Calculations on gaseous SnMe3(OCH2CF3) (name: trimethyl(2,2,2-trifluoroethoxo)tin) with binary-encounter-Bethe (BEB) theory on G0W0 levels//ωB97X-D3(BJ) (remark: not checked against measurements) yield a 70 eV total electron ionisation (EI) cross-section of 21.8 Å², a 100 eV total electron ionisation (EI) cross-section of 21.9 Å², a 200 eV total electron ionisation (EI) cross-section of 18.2 Å², a 500 eV total electron ionisation (EI) cross-section of 11.1 Å² and a 1000 eV total electron ionisation (EI) cross-section of 6.81 Å². With HSE06, we obtain for C on O's site next to interstitial H in bixbyite In2O3 (Ia-3) (net spin 1 μB at charge +2 and 0 μB at charge +1) (remark: it has rearranged away from the named sites; one charge is never the lowest (negative U)) a (2+/+) charge transition level above the VBM of 2.12 eV and a (2+/+) charge transition level below the CBM of 0.49 eV. Calculations on one impact of a neutral 50 eV Ar atom on hydroxylated (-111) surface of monoclinic HfO2, with 2.3 terminal and 2.3 bridging OH per nm², after 3.1 OH per nm² have been exchanged for Cl (incident along the normal, aimed at a point 0.1 Å from the highest Hf atom, on a line that passes 1.87 Å from O at the top and 0.10 Å from Hf 1.0 Å below the top, slab at 0 K, depths below the host's highest atom, negative above it) with r2SCAN molecular dynamics (remark: the pseudopotentials make the closest collision's repulsion too high; one trajectory, not a mean) yield a nearest-neighbor distance of the projectile at t = 24.6 fs of 1.38 Å, a nearest-neighbor distance of the projectile at t = 33.2 fs of 2.36 Å, a nearest-neighbor distance of the projectile at t = 39.6 fs of 2.83 Å, a nearest-neighbor distance of the projectile at t = 45.9 fs of 3.18 Å and a nearest-neighbor distance of the projectile at t = 52.3 fs of 3.55 Å. With BEEF-vdW on rev-vdW-DF2 geometries, we obtain for an ordered monolayer of the alkyne C8H6 (R-C≡CH → RCC* + ½ H2, R = phenyl) on bare NiAl(110) (4.33 molecules per nm², 2 per cell) (remark: this kind of calculation missed its lab check; such changes were mostly too negative) a coating-induced work function change of -1.52 eV. With DD-r2SCAN, we obtain for the K_Al defect in wurtzite aluminum nitride (P6_3mc, no. 186) (net spin 1 μB at charge +1 and 0 μB at charge 0) (remark: the spin is unsure; may be a broken-symmetry spin state) a mass-weighted structural difference ΔQ = (Σ mi ΔR_i²)^½ between charge states +1 and 0 of 1.92 amu^½ Å and a max. atomic displacement, +1/0 of 0.20 Å. Calculations on the Al_C-B_C complex in cubic carbon (Fd-3m, no. 227) (charge -1, spin 1/2, about C3v symmetry, nucleus: Al with 3 C at 1.78 Å and 1 B at 1.86 Å, part of the defect, 1.86 Å from the atom with the most spin) with DD-PBE0 on HSE06 geometries yield a ²⁷Al nuclear quadrupole coupling constant (NQCC) of 15.0 MHz and a net unpaired spin inside the atomic Voronoi polyhedron of 0.168 electrons. With ωB97M-V/SMD//B3LYP-D4, we obtain for the wet chemical oxidation of the Si-Ge bond in SiGe (cluster model SiH2(GeH3)-GeH3) by aqueous H2O2 (2 further explicit waters, etchant at 1 mol/L, multistep oxidation) (remark: this method missed its lab check) a Gibbs free energy of the reactant complex relative to the separated reactants at 25 °C of 26.1 kJ mol⁻¹, a G(TS1) − ΣG(isolated reactants) at 25 °C (Si–O bond formation and 2 H transfers) of 117.5 kJ mol⁻¹, a relative Gibbs energy of the intermediate adduct (25 °C, separated reactants taken as zero) of 117.4 kJ mol⁻¹, a ΔG(TS2) vs. separated reactants (Ge–O forming, Si–Ge and O–O breaking, H transfer, 25 °C) of 129.9 kJ mol⁻¹ and a ΔG(separated reactants → product complex) at 25 °C of -400.9 kJ mol⁻¹. With r2SCAN+rVV10, we obtain for the band of the wag of CH2 bonded to C and three Mo (one mode per cell) at the reacting site after the step ZnEt2 → ZnEt* + Et* on clean Mo(110) surface (1.1 nm² cell) (remark: such values missed their lab check in r2SCAN+rVV10; the product may have lower forms) a harmonic frequency of 1194 cm-1 and a harmonic freq. (deuterated, H → D) of 941 cm-1. Calculations on Al in solid solution in orthorhombic rhodium silicide (Pnma, no. 62) (rich limits set by the pure elements or spontaneous vacancies, ignoring other compounds) with RPBE on r2SCAN geometries (remark: not checked against measurements) yield an equilibrium interstitial diffusion activation energy Q in the Rh-rich limit, measured from its lowest-energy site of 3.52 eV and an equilibrium interstitial diffusion activation energy Q in the Si-rich limit, measured from its lowest-energy site of 2.06 eV. Calculations on Nb on Zr's site in monoclinic ZrO2 (P21/c) (charge 0, spin 1/2, about C1 symmetry, nucleus: Nb with 7 O at 2.00 to 2.27 Å, part of the defect and with the most spin) with HSE06 (remark: transition-metal guests' couplings missed their lab check; the orbital term is left out, and may be large) yield an axial part (A∥ − A_iso)/2 of the niobium-93 hyperfine tensor of 112 MHz. Calculations on a Hf atom (in C16H41HfN4, which has no bond to the surface; bonded to 4 N) of reacted Hf(NEt2)4 (turned into C16H41HfN4 (with H from the slab, with no bond to the surface)) on ruthenium (0001) bearing a complete H adlayer in the fcc positions (coverage 0.63 per nm²) with r2SCAN on r2SCAN+rVV10 geometries (remark: other products may be lower; a charge-transfer final state, so the main line may lie higher) yield a final-state Bader charge of Hf, including the core-hole charge of 2.11 e and a Bader electrons gained by the adsorbate upon core-hole creation (overestimates the charge transfer) of 0.78. With r2SCAN, we obtain for the F_O-S_O complex in alpha-quartz silica (P3_221, no. 154) (net spin 1 μB at charge 0 and 0 μB at charge -1, in a metastable form at charge -1) (remark: one charge is never the lowest (negative U); one vibration describes it poorly; such barriers missed their lab check, and real ones can be far lower) a classical thermal barrier for electron capture from the 1D configuration-coordinate model, starting charge state 0 of 0.00 eV, a Marcus barrier for electron capture in charge state 0 of 0.02 eV and a nonradiative hole capture barrier in the Marcus approximation, charge state -1 before capture of 0.86 eV. With PBEsol ΔSCF on r2SCAN+rVV10 geometries, we obtain for an F atom (bonded to C; one of 5 alike) of intact adsorbed hexafluoroacetylacetone (enol) on clean W(110) surface (coverage 0.88 per nm²) (remark: not checked against measurements) a core-level F 1s binding-energy shift (relative to F bonded to C in gaseous Hhfac, a weighted mean over 6 such atoms, after adding the adsorbate-free surface's work function) of -2.14 eV. Calculations on a 6-layer stack of BN in Ab Bc Ca Bc Ab Bc stacking (sites lettered from the bottom, anions in capitals) with optB86b-vdW (remark: not checked against measurements) yield an interlayer gap d between layers 1 and 2 from the bottom, measured between facing atomic planes of 3.258 Å, an interlayer gap d between layers 2 and 3 from the bottom, measured between facing atomic planes of 3.249 Å, an interlayer gap d between layers 3 and 4 from the bottom, measured between facing atomic planes of 3.248 Å, an interlayer gap d between layers 4 and 5 from the bottom, measured between facing atomic planes of 3.247 Å and an interlayer gap d between layers 5 and 6 from the bottom, measured between facing atomic planes of 3.255 Å. With HSE06, we obtain for the Pb_Al defect in alpha-aluminum oxide (charge 0, spin 1/2, about C3 symmetry, nucleus: Al with 6 O at 1.83 to 2.01 Å, 3.37 Å from the atom with the most spin, mean of 3 alike) (remark: the isotropic part lacks core polarization) a ²⁷Al isotropic hyperfine coupling constant of -3.58 MHz and a ²⁷Al anisotropic hyperfine constant b (A∥ = a + 2b) of 0.43 MHz. With HSE06 on r2SCAN geometries, we obtain for a Zn atom (bonded to 4 O; 2.00 Å from the defect) at an O vacancy (charge +2; the missing O was bonded to 1 In and 3 Zn; nearest metals Zn at 1.8 Å, Zn at 2.0 Å, Zn at 2.2 Å, In at 2.4 Å and Ga at 3.5 Å) in amorphous In-Ga-Zn oxide (In:Ga:Zn = 1:1:4) (remark: such values missed their lab check; a learned potential made the glass) a ⁶⁷Zn NQCC (C_Q) of -27.4 MHz. Calculations on the gas-phase dissociative ionization e⁻ + MoCpMe2 → MoCpMe + CH3⁺ + 2 e⁻ with CCSD(T)//ωB97X-D3(BJ) (remark: not checked against measurements; a ground state's spin is unsure) yield a thermochemical threshold at 0 K of 12.10 eV. With r2SCAN, we obtain for a vacant O site near the interface of the HfO2/SiO2 stack on the (001) face of Si (2.3 Å into the amorphous SiO2 from interface 3, the second interface of SiO2 with HfO2, at a site bonded to 2 Si, Fermi level at the VBM of Si, against O2 molecules) (remark: one site in one model; not checked against measurements) a formation energy of the 0 charge state of 5.86 eV. With rev-vdW-DF2, we obtain for the reaction SiH3Cl* → SiH2Cl* + H* on Si-terminated CoSi2(111) precovered with 2.7 Me-amd per nm² (1.49 nm² cell, Me-amd: N,N'-dimethylacetamidinate) (remark: not checked against measurements; the layer rearranges into a lower form than its reference; the layer has a lower arrangement that the search missed) a ΔE_rxn (species adsorbed separately) of -1.18 eV. Calculations on the Sn_Mo defect in α-molybdenum ditelluride with HSE06 yield a (+/0) charge transition level above the VBM of 0.15 eV, a donor ionization energy (+/0) of 1.06 eV, an acceptor ionization energy (0/−) of 0.44 eV and a (0/−) charge transition level below the CBM of 0.77 eV. With r2SCAN+rVV10, we obtain for P21/c Hf0.5Zr0.5O2 co-doped with 6.25% Gd and 3.12% Ge on the cation sublattice, charge-compensated by vacancies on 1.56% of O sites (stress-free, one quasi-random Zr15Hf14Gd2GeO63 cell) an average bond length lav of Gd of 2.285 Å. Calculations on cleavage of SiH3Cl* into SiH3* and Cl* on CsCl-structured RuSi(110) with Ru/Si termination and 13.4 preadsorbed O per nm² (0.97 nm² cell) with harmonic transition-state theory on r2SCAN+rVV10//rev-vdW-DF2 (remark: the same calculation in rev-vdW-DF2 missed its lab check on clean surfaces' barriers; the surface itself rearranges; the layer rearranges into a lower form than its reference; it may split as it lands; the layer has a lower arrangement that the search missed; the barrier may be too high, as the path starts above the reactants' lowest state; counts from the reactant's rearranged layer; the top may be too high, as its layer is in a higher form than the reactant's; may include a further rebuilding of the surface) yield a log10 of the forward rate constant in s⁻¹ at 200 °C of -14.4, a log10 of the forward rate constant in s⁻¹ at 300 °C of -9.9 and a log10 of the forward rate constant in s⁻¹ at 400 °C of -6.8. Calculations on an O atom (bonded to 3 In and 1 Zn; 2.91 Å from the defect) at interstitial H (charge +1; as a hydroxyl; nearest metals Zn at 2.4 Å, Zn at 2.4 Å, In at 2.7 Å, In at 2.9 Å and Ga at 3.0 Å) in amorphous multicomponent oxide with In, Ga and Zn cations in a mole ratio of 3:1:1 with LAK on r2SCAN geometries (remark: such values missed their lab check; a learned potential made the glass) yield a ¹⁷O quadrupolar coupling constant C_Q of -0.91 MHz. Calculations on a shorted capacitor of polar (Pca21) HfO2 (001) between Mo(110) electrodes (8 cation planes thick, bcc Mo strained to fit the film, abrupt single-domain model, polarization counted from cubic fluorite, with 1/2 O added for each outermost cation at its top interface, polarized away from the top interface) with RPBE on r2SCAN+rVV10 geometries (remark: not checked against measurements; includes any change in the interface's reconstruction) yield an energy relative to the stoichiometric interface (O2 reference at 0 K, uncorrected) of -3.51 eV per O added.